First-principles data

compound  space group  system  theory  remark  result
SrLa2AlO  P4/mmm, #123  neutral lanthanum self-interstitial (La_i), 30-atom simulation cell  r2SCAN  -  mean density of states in a window of roughly ±0.4 eV centred on EF 0.583 states/eV per atom
SrRh2B2  Fddd, #70  substitutional carbon on the boron site (C_B), sublattice concentration 1/12  HSE06  -  mean density of states in a window of roughly ±0.4 eV centred on EF 0.171 states/eV per atom
CaCu6Al6  C2/m  neutral Al-on-Cu antisite (site 1 of 2), 26-atom cell  r2SCAN  -  mean density of states in a window of roughly ±0.4 eV centred on EF 0.242 states/eV per atom
NbMo3Se4Te4  P3m1  In substituting for Mo (next to 6 Se), 1 in 9  vdW-DF-cx  -  mean density of states in a window of roughly ±0.4 eV centred on EF 0.529 states/eV per atom
Y5Zr3N8  R-3m, #166  neutral nitrogen vacancy (V_N) (next to 3 Y and 3 Zr), 32-atom simulation cell  r²SCAN+SOC  -  mean density of states in a window of roughly ±0.4 eV centred on EF 0.232 states/eV per atom
Ti3HfCN3  Amm2, #38  neutral nitrogen vacancy (V_N) (next to 1 Hf and 5 Ti), 32-atom simulation cell  HSEsol  -  mean density of states in a window of roughly ±0.4 eV centred on EF 0.295 states/eV per atom
VCoPt14  P4/mmm, #123  neutral interstitial boron atom (B_i), 32-atom simulation cell  LDA  -  mean density of states in a window of roughly ±0.4 eV centred on EF 1.181 states/eV per atom; spin polarization around the Fermi energy -9.13 %; net magnetic moment of the simulation cell (spin only) 6.26 μB; maximum atom-resolved spin moment 1.981 μB
Ag3TeSe4  Pmn21, #31  -  r²SCAN+SOC  -  mean density of states in a window of roughly ±0.4 eV centred on EF 0.410 states/eV per atom
AgCu9  P4/m  -  PBEsol  -  mean density of states in a window of roughly ±0.4 eV centred on EF 0.279 states/eV per atom
Ca2LaYIr2Zn2  C2  -  r2SCAN  -  mean density of states in a window of roughly ±0.4 eV centred on EF 0.599 states/eV per atom; E_mix (ref. CaLaIrZn and CaYIrZn, both Amm2) 0.096 meV per atom
Sc4TeSe3  Pmmm, #47  neutral scandium vacancy (V_Sc) (site 1 of 3), 32-atom simulation cell  HSE06  -  mean density of states in a window of roughly ±0.4 eV centred on EF 0.469 states/eV per atom
TiSn3S6Te2  P3m1, #156  neutral tellurium self-interstitial (Te_i), 36-atom simulation cell  SOGGA  doubtful: the cells may differ in a second way, such as a distortion that only some of them made, so their differences needn't come from the stated change  mean density of states in a window of roughly ±0.4 eV centred on EF 0.373 states/eV per atom
Ti5Ge3  P63/mcm  Si substituting for Ge, 1 in 12  r2SCAN  -  mean density of states in a window of roughly ±0.4 eV centred on EF 0.668 states/eV per atom
Zr3V2Ge3  P63/mcm, #193  neutral vanadium vacancy (Vac_V), 32-atom simulation cell  PBEsol  -  mean density of states in a window of roughly ±0.4 eV centred on EF 0.643 states/eV per atom
HfCoSi  Pnma, #62  -  r²SCAN+rVV10  -  mean density of states in a window of roughly ±0.4 eV centred on EF 0.638 states/eV per atom
Ni3Al2  Fdd2, #43  substitutional cobalt on the nickel site (Co_Ni) (site 1 of 2), sublattice concentration 1/18  r2SCAN  -  mean density of states in a window of roughly ±0.4 eV centred on EF 0.666 states/eV per atom
WAl3  C2/m, #12  substitutional zirconium on the tungsten site (Zr_W) (11-fold site), with 25% zirconium  v2-sregTM  -  mean density of states in a window of roughly ±0.4 eV centred on EF 0.344 states/eV per atom
MgYAu2Zn2  P-3m1  Ga substituting for Zn, 1 in 12  r²SCAN+SOC  -  mean density of states in a window of roughly ±0.4 eV centred on EF 0.429 states/eV per atom
CaAg2Zn2  I4/mmm  neutral Ca vacancy, 25-atom cell  r2SCAN  -  mean density of states in a window of roughly ±0.4 eV centred on EF 0.407 states/eV per atom
Pd2AuSi4  R-3m, #166  neutral silicon-on-gold antisite (Si_Au), 28-atom simulation cell  vdW-DF2  -  mean density of states in a window of roughly ±0.4 eV centred on EF 0.327 states/eV per atom
TiNb2Al2  P4/mbm, #127  -  r²SCAN+SOC  -  mean density of states in a window of roughly ±0.4 eV centred on EF 0.725 states/eV per atom
La2Pd4InGe3  P-4m2, #115  -  HSE06  -  mean density of states in a window of roughly ±0.4 eV centred on EF 0.458 states/eV per atom
Al2PAs  R-3m, #166  neutral arsenic-on-phosphorus antisite (As_P), 32-atom simulation cell  PBEsol+D3(BJ)  -  mean density of states in a window of roughly ±0.4 eV centred on EF 0.336 states/eV per atom
VTaO4  I-4m2, #119  substitutional cadmium on the vanadium site (Cd_V), sublattice concentration 1/5  TM  -  mean density of states in a window of roughly ±0.4 eV centred on EF 0.201 states/eV per atom; spin polarization around the Fermi energy 88.83 %; net magnetic moment of the simulation cell (spin only) 6.954 μB; maximum atom-resolved spin moment 1.599 μB
γ-molybdenum monocarbide  -  substitutional phosphorus on the carbon site (P_C), sublattice concentration 1/18  HSE06  -  mean density of states in a window of roughly ±0.4 eV centred on EF 0.166 states/eV per atom
A15 W3Si  -  substitutional aluminum on the silicon site (Al_Si), sublattice concentration 1/8  r2SCAN  -  mean density of states in a window of roughly ±0.4 eV centred on EF 0.412 states/eV per atom
SiC (silicon carbide)  Cm, #8  substitutional boron on the carbon site (B_C) (site 3 of 7), with 7.14% boron  LDA  -  mean density of states in a window of roughly ±0.4 eV centred on EF 0.047 states/eV per atom
NbIrCo2  P4/mmm  -  HSE06  -  mean density of states in a window of roughly ±0.4 eV centred on EF 0.353 states/eV per atom
MgYIn  P31m, #157  -  PBEsol  -  mean density of states in a window of roughly ±0.4 eV centred on EF 0.354 states/eV per atom
BaNi2P3  P21/c  -  WC  -  mean density of states in a window of roughly ±0.4 eV centred on EF 0.321 states/eV per atom
Sc4Pt2AgZn  R-3m, #166  -  r2SCAN  -  mean density of states in a window of roughly ±0.4 eV centred on EF 0.597 states/eV per atom
AgInSe2 (silver indium selenide)  P3m1, #156  -  r2SCAN  -  mean density of states in a window of roughly ±0.4 eV centred on EF 0.165 states/eV per atom